Relaxed structures from a DFT study of these cases:
- (cyclopentadienyl)tris(dimethylamido)hafnium adsorbed on β-Si3N4(0001) with 6.0 Si-H and 6.0 NH per nm²
- the reaction N-H* + HfCp(NMe2)3 → N-Hf(C5H5)(NMe2)2* + HNMe2 (HfCp(NMe2)3 = (cyclopentadienyl)tris(dimethylamido)hafnium) on β-Si3N4(0001) with 6.0 Si-H and 6.0 NH per nm²
- the reaction Si-H* + HfCp(NMe2)3 → Si-NMe2* + HfH(C5H5)(NMe2)2 (HfCp(NMe2)3 = (cyclopentadienyl)tris(dimethylamido)hafnium) on β-Si3N4(0001) with 6.0 Si-H and 6.0 NH per nm²
- the reaction Si-H* + HfCp(NMe2)3 → Si-Hf(C5H5)(NMe2)2* + HNMe2 (HfCp(NMe2)3 = (cyclopentadienyl)tris(dimethylamido)hafnium) on β-Si3N4(0001) with 6.0 Si-H and 6.0 NH per nm²

They can include metastable forms and reference structures, such as a clean host or a free molecule. Learned potentials proposed many of the starting structures, and made any amorphous part.

A slab (C11H59HfN63Si45), relaxed in r2SCAN+rVV10 with the first 60 atoms held:
179
Lattice="13.1581 0 0 -6.5791 11.3953 0 0 0 30" pbc="T T F"
H 10.907 0.976 6
H 6.859 1.361 6
H 1.971 1.461 6
H 4.328 4.775 6
H 0.28 5.159 6
H 8.55 5.26 6
H -2.251 8.573 6
H 6.859 8.958 6
H 1.971 9.058 6
H 4.546 1.866 6.36
H -0.657 2.727 6.36
H 9.268 3.005 6.359
H -2.033 5.664 6.36
H 5.922 6.525 6.36
H 2.69 6.803 6.359
H 4.546 9.463 6.36
H -0.657 10.323 6.36
H -3.89 10.602 6.359
N 8.772 0 7.197
Si 10.487 0.212 7.197
Si 7.731 1.378 7.197
Si 1.52 2.207 7.197
N -0.203 2.392 7.197
N 4.609 2.426 7.197
N 8.752 2.779 7.197
N 2.193 3.798 7.197
Si 3.908 4.011 7.197
Si 1.152 5.177 7.197
Si 8.099 6.006 7.197
N -1.97 6.225 7.197
N 6.376 6.19 7.197
N 2.173 6.577 7.197
N -4.386 7.597 7.197
Si -2.672 7.809 7.197
Si 7.731 8.975 7.197
Si 1.52 9.804 7.197
N -0.203 9.989 7.197
N 4.609 10.023 7.197
N -4.406 10.375 7.197
N 4.386 0 8.649
N 10.985 1.02 8.649
N 1.97 1.372 8.649
N 6.782 1.406 8.649
Si 5.059 1.591 8.649
Si -1.152 2.42 8.649
Si 9.251 3.586 8.649
N -2.193 3.798 8.649
N 4.406 4.818 8.649
N 0.203 5.205 8.649
N 8.549 5.171 8.649
Si -1.52 5.39 8.649
Si 5.427 6.218 8.649
Si 2.672 7.384 8.649
N 4.386 7.597 8.649
N -2.173 8.617 8.649
N 1.97 8.969 8.649
N 6.782 9.003 8.649
Si 5.059 9.188 8.649
Si -1.152 10.017 8.649
Si -3.908 11.183 8.649
N 8.772 0.001 10.11
Si 10.488 0.202 10.094
Si 7.739 1.387 10.095
Si 1.51 2.211 10.094
N -0.218 2.392 10.103
N 4.617 2.413 10.105
N 8.76 2.793 10.105
N 2.193 3.798 10.11
Si 3.909 4 10.095
Si 1.16 5.183 10.091
Si 8.087 6.01 10.095
N -1.965 6.211 10.104
N 6.359 6.191 10.105
N 2.181 6.589 10.104
N 8.771 7.597 10.11
Si -2.671 7.798 10.091
Si 7.739 8.983 10.094
Si 1.51 9.809 10.094
N -0.217 9.991 10.104
N 4.615 10.01 10.103
N -4.397 10.387 10.104
N 10.961 1.023 11.533
N 1.99 1.391 11.531
N 6.793 1.388 11.536
N 4.38 4.822 11.534
N 0.21 5.179 11.526
N 8.56 5.189 11.535
N -2.195 8.62 11.527
N 1.984 8.989 11.531
N 6.789 8.984 11.533
Si 5.078 1.591 11.57
Si -1.16 2.405 11.568
Si 9.242 3.602 11.571
Si -1.503 5.39 11.57
Si 5.414 6.206 11.568
Si 2.659 7.4 11.569
Si 5.073 9.187 11.568
Si -1.157 10.001 11.57
Si -3.912 11.197 11.568
N 4.39 -0.001 11.687
N -2.193 3.8 11.686
N 4.382 7.597 11.683
N -0.14 2.352 12.947
Si 10.476 0.255 13.007
Si 7.703 1.351 13.01
Si 1.564 2.193 13.005
N 4.606 2.494 12.953
N 8.699 2.746 12.958
Si 3.895 4.054 13.009
Si 1.115 5.14 13
Si 8.133 5.996 13.007
N 6.429 6.164 12.953
N -1.967 6.298 12.958
N 2.102 6.543 12.952
Si -2.69 7.854 12.995
Si 7.698 8.947 13.007
Si 1.568 9.794 13.008
N -0.141 9.948 12.956
N 4.604 10.089 12.952
N -4.461 10.339 12.951
N 8.772 0.003 13.158
N 2.192 3.797 13.159
N 8.769 7.597 13.152
H 4.565 1.942 13.8
H -0.603 2.625 13.805
H 9.219 2.971 13.797
H -2.055 5.734 13.795
H 5.971 6.478 13.798
H 2.557 6.821 13.812
H 4.544 9.532 13.795
H -0.591 10.28 13.8
H -3.963 10.58 13.798
H 0.188 5.145 14.15
H -2.219 8.662 14.142
H 10.949 1.04 14.169
H 2.01 1.395 14.17
H 6.784 1.361 14.171
H 4.363 4.839 14.174
H 8.572 5.201 14.174
H 2.03 8.995 14.164
H 6.788 8.96 14.174
H -1.946 3.785 14.789
H -0.275 7.432 14.844
H 0.432 3.357 15.739
C 10.906 3.879 15.848
H 10.051 4.556 15.883
C 0.072 7.55 15.86
H 1.608 5.942 16.045
H 10.57 2.877 16.164
H 8.63 7.372 16.183
H -3.087 8.384 16.176
C 1.075 6.771 16.489
H -1.155 9.239 16.635
C -0.066 3.45 16.718
N -1.186 4.369 16.685
C -3.736 7.794 16.82
C -0.388 8.499 16.801
H -0.386 2.441 17.023
H 0.689 3.782 17.437
N -2.998 6.749 17.492
H -4.226 8.471 17.537
H 8.466 5.489 17.646
Hf -1.046 6.167 17.649
C 1.234 7.244 17.814
C 0.327 8.311 18.007
C 9.244 5.939 18.282
H 1.91 6.841 18.553
H 9.765 5.123 18.789
H 0.195 8.883 18.913
H -1.641 3.632 19.15
H 8.735 6.536 19.052
N -0.722 5.484 19.565
C -1.195 4.174 19.984
H -0.369 3.563 20.38
H 0.282 7.127 20.426
C -0.077 6.133 20.688
H -1.946 4.253 20.785
H 0.781 5.546 21.053
H -0.768 6.244 21.537

A slab (C11H59HfN63Si45), relaxed in r2SCAN+rVV10 with the first 60 atoms held:
179
Lattice="13.1581 0 0 -6.5791 11.3953 0 0 0 30" pbc="T T F"
H 10.907 0.976 6
H 6.859 1.361 6
H 1.971 1.461 6
H 4.328 4.775 6
H 0.28 5.159 6
H 8.55 5.26 6
H -2.251 8.573 6
H 6.859 8.958 6
H 1.971 9.058 6
H 4.546 1.866 6.36
H -0.657 2.727 6.36
H 9.268 3.005 6.359
H -2.033 5.664 6.36
H 5.922 6.525 6.36
H 2.69 6.803 6.359
H 4.546 9.463 6.36
H -0.657 10.323 6.36
H -3.89 10.602 6.359
N 8.772 0 7.197
Si 10.487 0.212 7.197
Si 7.731 1.378 7.197
Si 1.52 2.207 7.197
N -0.203 2.392 7.197
N 4.609 2.426 7.197
N 8.752 2.779 7.197
N 2.193 3.798 7.197
Si 3.908 4.011 7.197
Si 1.152 5.177 7.197
Si 8.099 6.006 7.197
N -1.97 6.225 7.197
N 6.376 6.19 7.197
N 2.173 6.577 7.197
N -4.386 7.597 7.197
Si -2.672 7.809 7.197
Si 7.731 8.975 7.197
Si 1.52 9.804 7.197
N -0.203 9.989 7.197
N 4.609 10.023 7.197
N -4.406 10.375 7.197
N 4.386 0 8.649
N 10.985 1.02 8.649
N 1.97 1.372 8.649
N 6.782 1.406 8.649
Si 5.059 1.591 8.649
Si -1.152 2.42 8.649
Si 9.251 3.586 8.649
N -2.193 3.798 8.649
N 4.406 4.818 8.649
N 0.203 5.205 8.649
N 8.549 5.171 8.649
Si -1.52 5.39 8.649
Si 5.427 6.218 8.649
Si 2.672 7.384 8.649
N 4.386 7.597 8.649
N -2.173 8.617 8.649
N 1.97 8.969 8.649
N 6.782 9.003 8.649
Si 5.059 9.188 8.649
Si -1.152 10.017 8.649
Si -3.908 11.183 8.649
N 8.771 0 10.111
Si 10.487 0.202 10.094
Si 7.739 1.385 10.094
Si 1.51 2.212 10.091
N -0.218 2.393 10.104
N 4.616 2.413 10.104
N 8.759 2.791 10.103
N 2.193 3.799 10.111
Si 3.91 4 10.095
Si 1.16 5.184 10.094
Si 8.088 6.009 10.095
N -1.963 6.211 10.105
N 6.361 6.192 10.104
N 2.181 6.59 10.105
N -4.386 7.596 10.112
Si -2.669 7.798 10.094
Si 7.74 8.982 10.091
Si 1.509 9.808 10.095
N -0.219 9.989 10.105
N 4.615 10.01 10.104
N -4.397 10.387 10.103
N 10.96 1.023 11.532
N 1.988 1.391 11.525
N 6.791 1.385 11.533
N 4.382 4.824 11.533
N 0.213 5.182 11.534
N 8.562 5.188 11.534
N -2.195 8.617 11.534
N 1.98 8.987 11.535
N 6.791 8.984 11.527
Si 5.076 1.59 11.569
Si -1.159 2.402 11.57
Si 9.243 3.599 11.569
Si -1.502 5.385 11.569
Si 5.417 6.206 11.568
Si 2.662 7.4 11.57
Si 5.075 9.191 11.57
Si -1.161 10.002 11.571
Si -3.917 11.197 11.568
N -2.192 3.795 11.684
N 4.385 7.6 11.686
N -2.194 11.394 11.686
N 4.61 2.497 12.949
Si 10.472 0.26 13.009
Si 7.699 1.348 13.008
Si 1.57 2.194 13
N -0.138 2.347 12.952
N 8.697 2.741 12.953
Si 3.898 4.054 13.007
Si 1.121 5.144 13.009
Si 8.141 5.993 13.008
N 6.436 6.164 12.952
N -1.973 6.286 12.954
N 2.117 6.54 12.953
Si -2.679 7.847 13.007
Si 7.7 8.937 12.996
Si 1.558 9.794 13.01
N -0.147 9.96 12.957
N 4.613 10.098 12.956
N -4.468 10.341 12.957
N 8.77 -0.001 13.158
N 2.195 3.798 13.159
N -4.383 7.595 13.16
H 4.589 1.953 13.803
H -0.607 2.589 13.816
H 9.212 2.966 13.795
H -2.024 5.729 13.797
H 5.979 6.482 13.796
H 2.617 6.779 13.799
H 4.559 9.544 13.802
H -0.602 10.302 13.795
H -3.909 10.535 13.781
H 2.032 1.387 14.148
H 6.766 8.94 14.145
H 10.934 1.057 14.165
H 6.782 1.363 14.17
H 4.367 4.841 14.171
H 0.207 5.158 14.174
H 8.585 5.195 14.174
H -2.208 8.635 14.166
H 2.008 8.992 14.171
H 4.306 0.187 14.923
H -6.23 11.29 14.901
H 3.414 2.51 15.704
H -4.642 9.192 15.733
C 0.042 0.167 15.901
H 0.619 2.32 16.022
C -2.222 11.349 16.005
H -2.342 10.269 16.114
H 5.378 0.215 16.328
H -3.519 8.011 16.403
C 0.164 1.454 16.484
H 7.89 7.791 16.61
C -4.462 8.544 16.597
C 3.565 2.094 16.714
H 5.791 9.663 16.714
N 3.359 0.662 16.765
C 6.008 10.713 16.851
H 4.583 2.362 17.033
H 2.87 2.613 17.381
Hf -4.856 11.298 17.75
C -0.363 1.394 17.792
N -4.402 9.316 17.817
C 12.345 0.071 18.023
H -0.396 2.21 18.498
H -3.195 7.939 18.867
H 5.321 11.093 18.933
C -4.151 8.475 18.966
H 8.222 7.714 19.091
H 4.057 0.089 19.335
N 2.01 0.479 19.685
H -4.114 9.074 19.876
C 3.397 0.442 20.131
H 3.747 1.438 20.442
H 0.114 0.954 20.457
C 1.16 0.939 20.758
H -3.06 11.164 20.993
H 1.436 1.952 21.087
H 1.244 0.285 21.64

A slab (C11H59HfN63Si45), relaxed in r2SCAN+rVV10 with the first 60 atoms held:
179
Lattice="13.1581 0 0 -6.5791 11.3953 0 0 0 30" pbc="T T F"
H 10.907 0.976 6
H 6.859 1.361 6
H 1.971 1.461 6
H 4.328 4.775 6
H 0.28 5.159 6
H 8.55 5.26 6
H -2.251 8.573 6
H 6.859 8.958 6
H 1.971 9.058 6
H 4.546 1.866 6.36
H -0.657 2.727 6.36
H 9.268 3.005 6.359
H -2.033 5.664 6.36
H 5.922 6.525 6.36
H 2.69 6.803 6.359
H 4.546 9.463 6.36
H -0.657 10.323 6.36
H -3.89 10.602 6.359
N 8.772 0 7.197
Si 10.487 0.212 7.197
Si 7.731 1.378 7.197
Si 1.52 2.207 7.197
N -0.203 2.392 7.197
N 4.609 2.426 7.197
N 8.752 2.779 7.197
N 2.193 3.798 7.197
Si 3.908 4.011 7.197
Si 1.152 5.177 7.197
Si 8.099 6.006 7.197
N -1.97 6.225 7.197
N 6.376 6.19 7.197
N 2.173 6.577 7.197
N -4.386 7.597 7.197
Si -2.672 7.809 7.197
Si 7.731 8.975 7.197
Si 1.52 9.804 7.197
N -0.203 9.989 7.197
N 4.609 10.023 7.197
N -4.406 10.375 7.197
N 4.386 0 8.649
N 10.985 1.02 8.649
N 1.97 1.372 8.649
N 6.782 1.406 8.649
Si 5.059 1.591 8.649
Si -1.152 2.42 8.649
Si 9.251 3.586 8.649
N -2.193 3.798 8.649
N 4.406 4.818 8.649
N 0.203 5.205 8.649
N 8.549 5.171 8.649
Si -1.52 5.39 8.649
Si 5.427 6.218 8.649
Si 2.672 7.384 8.649
N 4.386 7.597 8.649
N -2.173 8.617 8.649
N 1.97 8.969 8.649
N 6.782 9.003 8.649
Si 5.059 9.188 8.649
Si -1.152 10.017 8.649
Si -3.908 11.183 8.649
N 8.771 0.001 10.111
Si 10.487 0.202 10.093
Si 7.738 1.387 10.094
Si 1.51 2.211 10.094
N -0.218 2.395 10.103
N 4.616 2.412 10.103
N 8.76 2.791 10.103
N 2.194 3.799 10.113
Si 3.91 3.999 10.095
Si 1.161 5.184 10.094
Si 8.088 6.01 10.094
N -1.964 6.212 10.104
N 6.361 6.189 10.104
N 2.183 6.588 10.104
N -4.386 7.596 10.111
Si -2.67 7.799 10.095
Si 7.74 8.982 10.092
Si 1.509 9.809 10.094
N -0.219 9.991 10.105
N 4.615 10.01 10.104
N -4.398 10.388 10.105
N 10.963 1.023 11.53
N 1.98 1.391 11.533
N 6.789 1.389 11.531
N 4.386 4.819 11.535
N 0.213 5.185 11.532
N 8.562 5.189 11.534
N -2.198 8.621 11.534
N 1.985 8.987 11.532
N 6.792 8.979 11.527
Si 5.073 1.59 11.57
Si -1.161 2.406 11.565
Si 9.243 3.601 11.568
Si -1.503 5.39 11.569
Si 5.42 6.203 11.569
Si 2.665 7.4 11.568
Si 5.078 9.188 11.568
Si -1.162 10.003 11.571
Si -3.921 11.197 11.574
N 4.382 0 11.689
N -2.193 3.799 11.683
N 4.387 7.597 11.685
Si 10.475 0.255 13.003
Si 7.701 1.345 13.003
Si 1.562 2.196 13.008
N -0.146 2.361 12.952
N 4.591 2.489 12.954
N 8.698 2.741 12.95
Si 3.892 4.053 13.006
Si 1.119 5.151 13.006
Si 8.142 5.994 13.008
N 6.436 6.159 12.954
N -1.973 6.292 12.953
N 2.119 6.542 12.952
Si -2.682 7.853 13.01
Si 7.696 8.938 13.002
Si 1.562 9.792 13.006
N -0.143 9.956 12.952
N 4.615 10.094 12.953
N -4.476 10.342 12.96
N 2.188 3.801 13.166
N -4.385 7.596 13.16
N 2.195 11.392 13.151
H 4.437 1.913 13.773
H -0.617 2.663 13.794
H 9.199 2.977 13.797
H -2.009 5.742 13.801
H 5.983 6.494 13.794
H 2.609 6.788 13.802
H 4.572 9.543 13.801
H -0.601 10.26 13.802
H -3.992 10.597 13.813
H 6.761 8.927 14.147
H 10.936 1.05 14.164
H 2.02 1.398 14.168
H 6.792 1.353 14.162
H 4.365 4.843 14.168
H 0.198 5.171 14.164
H 8.589 5.193 14.171
H -2.213 8.639 14.173
H 2.01 8.993 14.17
H 4.754 0.242 14.846
H -6.47 11.246 14.914
H 5.571 2.64 15.526
H 0.578 3.335 15.732
C 4.602 0.118 15.933
C -0.029 0.221 15.94
H -0.311 1.271 15.869
H -4.911 9.522 15.992
H -2.752 10.754 16.062
H 3.026 4.269 16.177
H -1.038 11.102 16.338
H 5.695 11.069 16.37
C 5.319 2.322 16.547
N 4.237 1.359 16.587
N 1.16 0.051 16.75
C 1.052 3.399 16.699
C 2.346 3.91 16.936
C -5.152 10.029 16.94
H 6.238 1.899 16.981
H 5.064 3.214 17.12
H 7.126 9.513 17.355
Hf 2.443 1.43 17.568
H -4.318 9.878 17.627
C 0.497 3.002 17.94
H -0.476 2.559 18.09
C 2.598 3.828 18.324
H 3.506 4.125 18.829
C 1.454 3.268 18.947
H 5.071 0.446 19.022
N 2.991 0.414 19.249
C 4.319 0.143 19.752
H 0.972 0.201 19.799
H 1.341 3.069 20.002
H -2.123 10.466 19.96
C 1.974 0.007 20.195
H -4.544 10.324 20.412
H 4.52 0.678 20.694
H 2.065 0.536 21.157

A slab (C11H59HfN63Si45), relaxed in r2SCAN+rVV10 with the first 60 atoms held:
179
Lattice="13.1581 0 0 -6.5791 11.3953 0 0 0 30" pbc="T T F"
H 10.907 0.976 6
H 6.859 1.361 6
H 1.971 1.461 6
H 4.328 4.775 6
H 0.28 5.159 6
H 8.55 5.26 6
H -2.251 8.573 6
H 6.859 8.958 6
H 1.971 9.058 6
H 4.546 1.866 6.36
H -0.657 2.727 6.36
H 9.268 3.005 6.359
H -2.033 5.664 6.36
H 5.922 6.525 6.36
H 2.69 6.803 6.359
H 4.546 9.463 6.36
H -0.657 10.323 6.36
H -3.89 10.602 6.359
N 8.772 0 7.197
Si 10.487 0.212 7.197
Si 7.731 1.378 7.197
Si 1.52 2.207 7.197
N -0.203 2.392 7.197
N 4.609 2.426 7.197
N 8.752 2.779 7.197
N 2.193 3.798 7.197
Si 3.908 4.011 7.197
Si 1.152 5.177 7.197
Si 8.099 6.006 7.197
N -1.97 6.225 7.197
N 6.376 6.19 7.197
N 2.173 6.577 7.197
N -4.386 7.597 7.197
Si -2.672 7.809 7.197
Si 7.731 8.975 7.197
Si 1.52 9.804 7.197
N -0.203 9.989 7.197
N 4.609 10.023 7.197
N -4.406 10.375 7.197
N 4.386 0 8.649
N 10.985 1.02 8.649
N 1.97 1.372 8.649
N 6.782 1.406 8.649
Si 5.059 1.591 8.649
Si -1.152 2.42 8.649
Si 9.251 3.586 8.649
N -2.193 3.798 8.649
N 4.406 4.818 8.649
N 0.203 5.205 8.649
N 8.549 5.171 8.649
Si -1.52 5.39 8.649
Si 5.427 6.218 8.649
Si 2.672 7.384 8.649
N 4.386 7.597 8.649
N -2.173 8.617 8.649
N 1.97 8.969 8.649
N 6.782 9.003 8.649
Si 5.059 9.188 8.649
Si -1.152 10.017 8.649
Si -3.908 11.183 8.649
N 8.773 0.001 10.109
Si 10.489 0.201 10.094
Si 7.739 1.385 10.092
Si 1.508 2.21 10.095
N -0.219 2.391 10.105
N 4.614 2.413 10.105
N 8.759 2.791 10.104
N 2.191 3.797 10.11
Si 3.906 3.999 10.09
Si 1.159 5.184 10.094
Si 8.089 6.01 10.094
N -1.965 6.211 10.103
N 6.362 6.192 10.103
N 2.18 6.59 10.103
N -4.387 7.597 10.111
Si -2.671 7.799 10.094
Si 7.739 8.984 10.096
Si 1.511 9.808 10.093
N -0.217 9.99 10.105
N 4.618 10.01 10.104
N -4.398 10.39 10.106
N 10.962 1.021 11.534
N 1.983 1.391 11.536
N 6.789 1.38 11.529
N 4.376 4.828 11.52
N 0.21 5.186 11.533
N 8.561 5.187 11.534
N -2.202 8.62 11.533
N 1.998 8.991 11.529
N 6.793 8.986 11.536
Si 5.075 1.594 11.572
Si -1.162 2.404 11.569
Si 9.24 3.599 11.569
Si -1.506 5.387 11.567
Si 5.419 6.204 11.566
Si 2.667 7.4 11.566
Si 5.077 9.188 11.57
Si -1.164 10.001 11.568
Si -3.916 11.197 11.574
N 4.385 0.002 11.687
N 10.964 3.796 11.683
N 4.389 7.597 11.684
N -1.979 6.287 12.95
N -0.143 9.937 12.946
Si 10.472 0.253 13.007
Si 7.696 1.342 13.001
Si 1.562 2.199 13.008
N -0.145 2.362 12.954
N 4.617 2.513 12.954
N 8.691 2.739 12.952
Si 3.891 4.068 12.995
Si 1.119 5.151 13.006
Si 8.138 5.991 13.008
N 6.431 6.149 12.953
N 2.115 6.545 12.951
Si -2.689 7.846 13.005
Si 7.701 8.946 13.012
Si 1.561 9.788 13.001
N 4.605 10.089 12.955
N -4.455 10.337 12.961
N 2.189 11.391 13.15
N 2.191 3.802 13.157
N 8.766 7.593 13.158
H 4.624 1.993 13.823
H -0.601 2.69 13.796
H 9.182 2.981 13.803
H -2.025 5.734 13.796
H 5.975 6.468 13.798
H 2.637 6.764 13.79
H 4.572 9.54 13.803
H -0.641 9.994 13.824
H -3.924 10.541 13.8
H 4.349 4.889 14.135
H 10.935 1.038 14.173
H 2.012 1.402 14.173
H 6.775 1.358 14.158
H 0.204 5.163 14.171
H 8.584 5.19 14.172
H -2.218 8.625 14.168
H 1.991 8.996 14.178
H 6.781 8.956 14.171
H 4.848 0.088 14.76
H 6.217 3.636 15.085
H 3.63 3.194 15.719
C -1.878 11.033 15.732
H 7.943 0.262 15.8
H -0.049 9.775 16.008
C 6.378 3.56 16.17
H 7.382 3.165 16.333
H 2.744 0.49 16.366
C -0.991 10.145 16.387
H 9.244 1.24 16.472
H 6.346 4.584 16.575
C -2.99 11.247 16.581
C 8.527 0.436 16.704
C 4.054 3.241 16.733
N 5.402 2.714 16.826
H 2.541 10.923 16.902
H 4.022 4.296 17.045
H 3.375 2.692 17.395
C -1.56 9.808 17.639
Hf 5.651 0.904 17.721
N 7.682 0.791 17.825
C -2.789 10.492 17.759
H -1.119 9.148 18.371
H -3.456 10.459 18.607
H 9.191 1.875 18.829
C 8.482 1.052 19.005
H 9.077 0.172 19.294
H 5.199 3.388 19.395
N 5.141 1.304 19.655
H 7.845 1.325 19.847
C 5.009 2.652 20.176
H -1.561 10.712 20.341
H 4.002 2.83 20.584
C 4.885 0.337 20.702
H 5.722 2.833 20.995
H 3.863 0.426 21.101
H 5.573 0.479 21.549

A slab (C11H59HfN63Si45), relaxed in r2SCAN+rVV10 with the first 60 atoms held:
179
Lattice="13.1581 0 0 -6.5791 11.3953 0 0 0 30" pbc="T T F"
H 10.907 0.976 6
H 6.859 1.361 6
H 1.971 1.461 6
H 4.328 4.775 6
H 0.28 5.159 6
H 8.55 5.26 6
H -2.251 8.573 6
H 6.859 8.958 6
H 1.971 9.058 6
H 4.546 1.866 6.36
H -0.657 2.727 6.36
H 9.268 3.005 6.359
H -2.033 5.664 6.36
H 5.922 6.525 6.36
H 2.69 6.803 6.359
H 4.546 9.463 6.36
H -0.657 10.323 6.36
H -3.89 10.602 6.359
N 8.772 0 7.197
Si 10.487 0.212 7.197
Si 7.731 1.378 7.197
Si 1.52 2.207 7.197
N -0.203 2.392 7.197
N 4.609 2.426 7.197
N 8.752 2.779 7.197
N 2.193 3.798 7.197
Si 3.908 4.011 7.197
Si 1.152 5.177 7.197
Si 8.099 6.006 7.197
N -1.97 6.225 7.197
N 6.376 6.19 7.197
N 2.173 6.577 7.197
N -4.386 7.597 7.197
Si -2.672 7.809 7.197
Si 7.731 8.975 7.197
Si 1.52 9.804 7.197
N -0.203 9.989 7.197
N 4.609 10.023 7.197
N -4.406 10.375 7.197
N 4.386 0 8.649
N 10.985 1.02 8.649
N 1.97 1.372 8.649
N 6.782 1.406 8.649
Si 5.059 1.591 8.649
Si -1.152 2.42 8.649
Si 9.251 3.586 8.649
N -2.193 3.798 8.649
N 4.406 4.818 8.649
N 0.203 5.205 8.649
N 8.549 5.171 8.649
Si -1.52 5.39 8.649
Si 5.427 6.218 8.649
Si 2.672 7.384 8.649
N 4.386 7.597 8.649
N -2.173 8.617 8.649
N 1.97 8.969 8.649
N 6.782 9.003 8.649
Si 5.059 9.188 8.649
Si -1.152 10.017 8.649
Si -3.908 11.183 8.649
N 8.772 -0.001 10.11
Si 10.488 0.201 10.094
Si 7.739 1.385 10.094
Si 1.509 2.212 10.093
N -0.219 2.394 10.104
N 4.615 2.414 10.105
N 8.76 2.791 10.104
N 2.192 3.799 10.111
Si 3.909 4 10.094
Si 1.16 5.184 10.094
Si 8.088 6.011 10.093
N -1.963 6.211 10.104
N 6.361 6.191 10.104
N 2.182 6.589 10.104
N -4.386 7.598 10.111
Si -2.669 7.799 10.094
Si 7.74 8.983 10.095
Si 1.509 9.808 10.093
N -0.218 9.99 10.102
N 4.616 10.009 10.105
N -4.398 10.389 10.104
N 10.963 1.022 11.532
N 1.984 1.392 11.532
N 6.792 1.387 11.532
N 4.381 4.823 11.533
N 0.212 5.185 11.534
N 8.563 5.19 11.53
N -2.192 8.62 11.532
N 1.982 8.984 11.532
N 6.792 8.985 11.535
Si 5.078 1.593 11.571
Si -1.162 2.406 11.567
Si 9.24 3.601 11.569
Si -1.504 5.389 11.569
Si 5.421 6.202 11.571
Si 2.665 7.398 11.569
Si 5.077 9.187 11.57
Si -1.159 10.004 11.567
Si -3.914 11.2 11.569
N 4.388 0.002 11.683
N 10.963 3.798 11.686
N 4.388 7.596 11.688
N -0.144 9.964 12.95
Si 10.475 0.254 13.005
Si 7.697 1.343 13.01
Si 1.56 2.194 13.006
N -0.146 2.364 12.951
N 4.612 2.498 12.956
N 8.691 2.743 12.956
Si 3.894 4.054 13.007
Si 1.12 5.145 13.008
Si 8.15 6.001 13.002
N 6.441 6.153 12.956
N -1.975 6.292 12.952
N 2.117 6.539 12.953
Si -2.679 7.855 13.007
Si 7.703 8.951 13.008
Si 1.56 9.795 13.003
N 4.606 10.089 12.955
N -4.459 10.344 12.954
N 8.774 -0.001 13.15
N 2.192 3.796 13.161
N -4.383 7.604 13.155
H 4.645 1.97 13.819
H -0.603 2.679 13.797
H 9.214 2.962 13.795
H -2.032 5.735 13.795
H 5.988 6.48 13.799
H 2.623 6.774 13.797
H 4.547 9.532 13.798
H -0.585 10.345 13.777
H -3.951 10.576 13.798
H 10.943 1.046 14.166
H 6.774 1.338 14.165
H 1.995 1.386 14.164
H 4.358 4.849 14.166
H 0.205 5.159 14.171
H 8.621 5.208 14.157
H -2.207 8.639 14.169
H 2.009 8.991 14.164
H 6.788 8.961 14.172
H 4.336 0.007 14.87
H 6.937 3.796 14.861
H 5.51 3.295 15.764
H -1.1 10.451 15.837
H 2.812 10.55 15.828
C 6.514 3.707 15.869
C -1.984 11.09 15.898
H 3.296 2.049 15.977
H 9.208 3.572 16.09
H 9.33 0.876 16.203
H 6.419 4.728 16.277
H -2.822 10.472 16.261
C 2.613 11.276 16.628
N 7.32 2.866 16.731
N 4.844 0.83 16.755
H 1.175 9.05 16.764
C 3.647 1.625 16.93
C 8.607 3.46 17.007
N 1.27 11.121 17.146
H 2.814 1.031 17.339
H 8.514 4.465 17.449
H 3.376 11.121 17.409
H 3.827 2.463 17.608
C 1.041 9.762 17.592
Hf 6.604 1.235 17.717
H 9.188 2.841 17.698
H 0.02 9.635 17.963
H 1.73 9.463 18.399
H 5.009 3.275 19.61
C 5.672 2.436 19.766
H 7.676 3.406 19.798
H 4.282 0.699 19.87
C 5.29 1.083 19.911
C 7.083 2.507 19.871
C 6.463 0.317 20.098
C 7.572 1.2 20.076
H 8.608 0.916 20.186
H -0.069 10.644 20.239
